Computed values

Crystal & Symmetry & System & Method & Remark & Result \\
\hline
InGaSSe & R3m & -1.6% biaxial strain in the (0001) plane & PBE+D3 & - & energy relative to the unstrained structure 4.271 meV/atom; mean in-plane stress (negative in compression) -1.700 GPa \\
NiZrF6 & Fm-3m & - & hybrid DFT (HSE06) & - & calculated energy band gap 6.32 eV \\
Hf3TiAl2C2 & P3m1 & biaxial ε∥ = -1.5%, (10-10) plane & DFT-PBEsol & - & calculated energy band gap 0.00 eV \\
DyCeFe2Si2 & P4mm & biaxial ε∥ = +1%, (001) plane & DFT-PBEsol & - & calculated energy band gap 0.00 eV \\
Sc3Al2N5 & R-3m & - & r2SCANh & - & calculated direct gap Eg,dir 2.648 eV \\
Sb2Ti2O7 & Fd-3m & - & DFT-PBEsol & - & volume per atom 11.9 Å3/atom \\
SbVS4 & P-6m2 & - & MACE-MPA-0 (machine-learned potential) & doubtful: it includes the strain energy of another functional's geometry & heat of formation -0.28 eV per atom \\
AlBN2 & P3m1 & -3% strain along [11-20], no Poisson relaxation & HSEsol & - & calculated energy band gap 5.08 eV \\
InAl2As3 & P3m1 & +2.4% strain along [0001], no Poisson relaxation & SevenNet-l3i5 (machine-learned potential) & without LO-TO splitting & ω_max(Γ) 328 cm-1 \\
Sn2Pt2S7Se & Cm & +3% strain along [100], no Poisson relaxation & PBE+D3(BJ) & - & hole conductivity effective mass (directional harmonic mean) 0.677 m_0; energy relative to the unstrained structure 1.828 meV/atom; uniaxial stress (tension positive) 0.970 GPa \\
AgCuF2 & P4/mmm & - & DFT-PBE & - & density 6.173 g/cm³; average nearest-neighbor distance ⟨dNN⟩ 2.366 Å; unit-cell parameter a 3.450 Å; c lattice constant 4.733 Å; mean Ag-site bond distance (CN = 2) 2.366 Å \\
V3PdCu3Zn & P4mm & - & PET-MAD-S 1.6 (machine-learned potential) & - & Voigt–Reuss–Hill shear modulus 58.61 GPa; E_Hill 155.7 GPa; stiffness matrix element C11 190.0 GPa; stiffness matrix element C12 136.2 GPa; stiffness matrix element C13 129.2 GPa; stiffness matrix element C33 189.5 GPa \\